DFT results

Within r2SCAN, TiTcRhSn (F$\bar{4}$3m) is found to have an E$_{form}$ of -0.63 eV atom⁻¹.
Within r2SCAN, Li3La2AlSn4 (P-4m2) is found to have an E$_{form}$ of -0.65 eV atom⁻¹.
Y$_{3}$ScSe$_{6}$ (R$\bar{3}$) was studied in r2SCAN+rVV10, where its E$_{form}$ equals -2.10 eV atom⁻¹.
Within r2SCAN, BaPt$_{2}$Ga$_{2}$ (P2$_{1}$/c) is found to have an E$_{form}$ of -0.92 eV atom⁻¹.
Within r2SCAN, NiRu3Ga4 (Pmmm) is found to have an E$_{form}$ of -0.39 eV atom⁻¹.
Within r2SCAN+rVV10, Pr$_{12}$C$_{6}$I$_{17}$ (C2/c) is found to have an E$_{form}$ of -1.35 eV atom⁻¹.
Within r2SCAN, K2LiVO4 (Cmc21) is found to have an E$_{form}$ of -2.44 eV atom⁻¹.
AuBi$_{2}$As (R$\bar{3}$m) was studied in r2SCAN+rVV10, where its E$_{form}$ equals 0.03 eV atom⁻¹.
Within r2SCAN, Pd$_{2}$Au$_{3}$ (Cmcm) is found to have an E$_{form}$ of -0.10 eV atom⁻¹.
Ni$_{4}$Cu$_{2}$Si$_{7}$ (C2/m) was studied in r2SCAN, where its E$_{form}$ equals -0.31 eV atom⁻¹.
Sc$_{2}$Hf$_{2}$Al (Cmcm) was studied in r2SCAN, where its E$_{form}$ equals -0.15 eV atom⁻¹.
LaMgRu (P$\bar{6}$2m) was studied in r2SCAN, where its E$_{form}$ equals -0.16 eV atom⁻¹.